Computed values

crystal & case & functional & remark & surface density of contacts between the film's Mg and the electrode's Nb [per nm²] & closest Mg(film)···Nb(electrode) contact [angstrom] & avg. contact length, film Mg to electrode Nb [angstrom] \\
\hline
capacitor at V = 0 (film: wurtzite Zn0.67Mg0.33O (0001), both electrodes: NbN (111) with N termination) & rock-salt NbN strained to fit a film 8 cation layers thick, ordered alloy with the less common cation in zigzag chains, sharp interfaces, single domain, polarized away from the interface in question & r2SCAN+rVV10 & not checked against measurements; an electrode reconstructed & 3.7 & 3.01 & 3.01 \\